DFT results

compound; space group; system; functional; remark; result
reaction VCl3(NCO)(g) + e⁻ → VCl2(NCO)⁻(g) + Cl(g); -; -; B2GP-PLYP-D3(BJ)//ωB97X-D3(BJ); not checked against measurements; thermochemical threshold Eth(0 K) 0.37 eV
Ge; Fd-3m; recoiling Ge atom, bonded to 4 Ge, 144-atom cell at 0 K, kicked about 3° off [100], 52° from pointing at a bonded neighbour, on a line that passes 1.9 Å from the Ge atom 1.5 Å ahead, one trajectory after a recoil of 17.2 eV; r2SCAN molecular dynamics; -; "final N_vac(Ge) 1; final count of defect atoms (interstitials + shifted atoms + antisites) 1; number of replacement atoms (excluding antisites) 2; final displacement of the primary knock-on atom 5.5 Å"
amorphous In-Zn oxide (In:Zn = 1:1); -; "O atom (bonded to 3 In and 1 Zn; 2.64 Å from the defect) at an O vacancy holding one H (charge -1; as H on metal; the missing O was bonded to 2 In and 1 Zn; nearest metals In at 1.9 Å, Zn at 2.1 Å, In at 2.2 Å, In at 3.2 Å and Zn at 3.6 Å)"; LAK on r2SCAN geometries; "such values missed their lab check; a learned potential made the glass; the structure isn't a minimum in HSE06; it may ionize in a larger cell; metals trap two of the electrons, and in HSE06 such forms are almost never as stable as charge +1"; ¹⁷O quadrupolar coupling constant C_Q 2.02 MHz
pre-reaction complex of the gas-phase silylation AlF3 + Si2H6 → Al(SiH3)F2 + SiH3F; -; singlet state; ωB97X-D3(BJ); -; "Al-F internuclear distance for the bond broken in going from reactants to products 1.66 Å; Al-F Mayer bond order (bond broken by the reaction) 1.06; Si–Si distance (breaking bond) 2.33 Å; Mayer index for the Si–Si bond that undergoes scission 0.93; d(Al–Si) for the bond formed by the reaction 2.93 Å; Al-Si MBO (bond formed on reaction) 0.17"
gaseous GaH2(AsH3); -; name: (arsine)dihydridogallium; ωB97M-V//ωB97X-D3(BJ); -; "cation relaxation energy (E_relaxed − E_neutral geometry) -0.91 eV; ΔE for anion relaxation from the neutral equilibrium structure -0.50 eV"
4H-silicon carbide; -; B(C), 4H polytype, charge 0, spin 1/2, on the quasi-cubic site of C, about C1 symmetry, nucleus: C with 4 Si at 1.89 to 1.91 Å, 3.06 Å from the atom with the most spin, mean of 2 alike; HSE; -; "smallest-magnitude principal value of the ¹³C hyperfine tensor 6.00 MHz; ¹³C hyperfine tensor eigenvalue with the second-largest absolute value 6.13 MHz; largest-magnitude principal component of the carbon-13 HFC tensor 39.0 MHz; part of the ¹³C hyperfine constant a_iso due to core-electron spin polarization -12.3 MHz"
Hf0.5Zr0.5O2:Ba (6.25 cat%) in the monoclinic P21/c phase with compensating V_O on 3.12% of sites; -; coherent with the (111) plane of the polar phase at -2% biaxial strain, in its own most stable orientation, one SQS supercell (Hf15Zr15Ba2O62); r2SCAN+rVV10; -; "average AIM (Bader) charge of Ba 1.53 e; average AIM (Bader) charge of Hf 2.71 e; average AIM (Bader) charge of Zr 2.67 e; average AIM (Bader) charge of O -1.35 e"
clean W(110); -; "MoO2Cl2 adsorbed on a full inhibitor layer of butanal (bound by butanal → C4H7O* + ½ H2; 4.0 per nm²), less one molecule per cell,, in-plane cell area 1.48 nm²"; optB88-vdW//r2SCAN+rVV10; not checked against measurements; ΔE_ads for the molecularly adsorbed state (negative = stable) -3.75 eV
rhombohedral indium gallium zinc oxide (ZnInGaO4); R3m; F(i); HSE; "a lower state may be missing; a further charge may be stable; this method missed its lab check"; "highest stable defect charge state 1 e; minimum stable charge state -1 e"
2H-WS2 (space group P63/mmc) with V replacing 4.17% of the W atoms (7.7×10²⁰ cm⁻³); -; non-SOC calculation, bulk layered phase, ordered array of charge-neutral dopants, undoped lattice constants from r2SCAN+rVV10; HSE06 on r2SCAN+rVV10 geometries; this method missed its lab check; "m*_opt (holes) 0.739 m₀; bare plasma frequency ωp 1.20 eV"
amorphous InGaZnO_x (In/Ga/Zn molar ratio 1/2/1); -; "Zn atom (bonded to 4 O; 3.61 Å from the defect) at interstitial H (charge -1; as H on metal; nearest metals Ga at 1.6 Å, Zn at 2.1 Å, Ga at 2.7 Å, Ga at 3.1 Å and Ga at 3.2 Å)"; r²SCAN; "not checked against measurements; a learned potential made the glass; usually not the lowest form at this charge; includes a lasting rearrangement of the glass; without the cell's charged background, about 0.2 eV higher per unit of positive charge; with the core hole its sign may differ"; "Zn 1s binding energy shift without final-state effects, relative to the Zn average in the defect-free film 0.43 eV; initial-state contribution to the Zn 1s binding energy shift, referenced to the same atom with no defect present -0.11 eV"
surface reaction SiF2I2* → SiF2I* + I* on the Si-terminated MnP-type RhSi(011) surface (axes b < a < c); -; -; RPBE//rev-vdW-DF2; the reactant is unbound in this method, so this means little; energy barrier for the surface reaction from the adsorbed initial state 0.26 eV
bimolecular surface step from Al(N(CH3)2)2* + Ta(CH3)3Cl2* to Al(N(CH3)2)2Cl* + Ta(CH3)3Cl* on Al3Ta(110) terminated by Al atoms; -; -; harmonic transition-state theory on r2SCAN+rVV10//rev-vdW-DF2; "the same calculation in rev-vdW-DF2 missed its lab check on barriers; the program warned about an electronic state"; log10 of the site-normalized backward rate constant in s⁻¹ at unit coverages, 300 °C -5.6
BMe3 adsorbed on hydroxylated anatase TiO2(001), with 4.7 terminal OH per nm²; -; coverage 0.78 per nm², intact; r2SCAN+rVV10; the real surface's reconstruction is left out; "shortest B(adsorbate)-O(surface) bond length 1.71 Å; largest change in B-C bond length on adsorption 0.047 Å"
amorphous SiO2 surface bearing 4.1 OH groups per nm²; -; "reaction O-H* + Ru(EtCp)2 → O-Ru(EtCp)* + EtCpH (Ru(EtCp)2 = bis(ethylcyclopentadienyl)ruthenium) at a full inhibitor layer of CF3COOH (bound by CF3COOH + OH* → C2O2F3* + H2O; 3.4 per nm²), in-plane cell area 1.45 nm²"; optB88-vdW//r2SCAN+rVV10; "not checked against measurements; one patch of a glass that a learned potential made; the slab has a lower form"; adsorbed-product state energy with respect to the isolated reactants 1.17 eV
c-boron arsenide; -; Ti(B), q = 0, S = 1/2, Ti displaced from the lattice site, akin to an interstitial–vacancy complex; HSE06 (partly with r2SCAN force constants) + T-matrix and Boltzmann transport; "the same calculation in r2SCAN missed its lab check; leaves out scattering by the defect's spin or reorientation; rough, as its electronic state depends on the k-points"; "defect density threshold for 10% suppression of κph at T = 300 K 1.8e+17 cm⁻³; defect density threshold for 50% suppression of κph at T = 300 K 1.8e+18 cm⁻³"
a-InZnO (In:Zn = 1:2); -; O atom (bonded to 1 In and 2 Zn at 1.95 to 2.05 Å), defect-free, melt-quenched sample 2; r2SCAN with semicore states; "such values missed their lab check; a learned potential made the glass"; ¹⁷O quadrupolar coupling constant C_Q 2.39 MHz
clean Mo(110); -; "MoCl5 adsorbed on a full inhibitor layer of pyridine (bound by pyridine → C5H4N* + ½ H2; 4.6 per nm²), in-plane cell area 1.54 nm²"; rev-vdW-DF2//r2SCAN+rVV10; "not checked against measurements; the adsorbed precursor is ionized, so this holds only at about one per cell"; ΔE_ads for the molecularly adsorbed state (negative = stable) -2.02 eV
B3 aluminum phosphide; -; Ru(i); DD-RSH-CAM; "a lower state may be missing; this method missed its lab check on levels"; "zero-phonon line energy E_ZPL for capture of a hole by the defect with charge 0 1.39 eV; relaxation energy for hole capture in charge state 0 0.27 eV; ⟨ħω⟩ (h⁺ capture, initial q = 0) 42 meV; HR factor S, lower limit (h⁺ capture, charge state 0) 6.4; classical NMP hole-capture barrier (initial charge state 0) 1.17 eV; PL band maximum ħω_max for radiative capture of a VBM hole in charge state 0 1.12 eV"
amorphous InGaZnO_x (In/Ga/Zn molar ratio 2/3/1); -; "Ga atom (with a share of the trapped electrons; neighbours O at 1.86, 1.91 and 1.92 Å; nearest metal Ga at 2.40 Å; 3.16 Å from the defect) at interstitial H (charge -1; as a hydroxyl; nearest metals Zn at 2.5 Å, Ga at 2.5 Å, Ga at 2.6 Å, Ga at 2.8 Å and Ga at 3.2 Å)"; r²SCAN; "a learned potential made the glass; metals trap two of the electrons, and in HSE06 such forms are almost never as stable as charge +1"; excess s-electron population in the atomic sphere over that of the same atom in the absence of the defect 0.16
the reaction CH3CH2CH2* → CH3CHCH2* + H* on Si-terminated NbSi2(10-12); -; -; harmonic transition-state theory on r2SCAN+rVV10//rev-vdW-DF2; the same calculation in rev-vdW-DF2 missed its lab check on barriers; "log10 of the rate constant of the forward reaction in s⁻¹ at 200 °C -2.1; log10 of the rate constant of the forward reaction in s⁻¹ at 300 °C 0.5; log10 of the rate constant of the forward reaction in s⁻¹ at 400 °C 2.3; log10 of the site-normalized backward rate constant in s⁻¹ at unit coverages, 300 °C 1.8"
first transition state in the aqueous cleavage of the Si-N bond of Si(OSiH3)3-NHSiH3 (a cluster model of silicon oxynitride) by acid hydrolysis with H3O⁺; -; "3 further explicit waters, etchant at 1 mol/L, associative path; at this point: Si-O forms"; ωB97M-V/SMD//B3LYP-D4; -; "Si-N Wiberg bond order (bond to the leaving group) 0.52; IAO charge on the central Si atom 1.89 e; IAO partial charge of the leaving nitrogen atom -0.95 e; Wiberg bond index of the forming Si–O bond 0.18"
clean Ru(0001); -; C atom (bonded to 2 H and 2 C) of intact adsorbed EtCOOH, θ = 0.99 nm⁻²; PBEsol ΔSCF on r2SCAN+rVV10 geometries; "its lab check passed, but had no case like this; the hole is probably overscreened in this small cell; a charge-transfer final state, so the main line may lie higher"; C 1s binding energy (referenced to the Fermi level, calibrated to one measured line) 285.77 eV
Si3N4 capped with SiO2; -; "N atom (bonded to 2 Si at 1.62 to 1.65 Å with an angle of 140°; 3.2 Å from the defect's centre; 2.5 Å into the amorphous Si3N4 from the interface) at a Si dangling bond (backed by two N and one O) (charge -1; 0.2 Å into the amorphous Si3N4 from the interface) in a stack"; PBEsol ΔSCF on HSE06 geometries; "atoms' shifts narrowly missed their lab check; one small model of the interface"; "ΔBE (N 1s, same atom, with defect minus without) -2.38 eV; N 1s chemical shift due to initial-state effects, relative to the same atom in the defect-free system -2.14 eV; final-state term of ΔEB(N 1s) relative to the same atom in the defect-free model -0.24 eV"